Compound  Space group  Case  Functional  Remark  Result
tetragonal RuSrSi3  No. 107  (100) slab, 6.3 Å thick  PET-OMAD-S (machine-learned potential)  -  surface energy σ 1.04 J/m2
Cu2InAlSe4  I-42m  -  r2SCAN meta-GGA  doubtful: it includes the strain energy of another functional's geometry  formation energy from the elements -0.65 eV per atom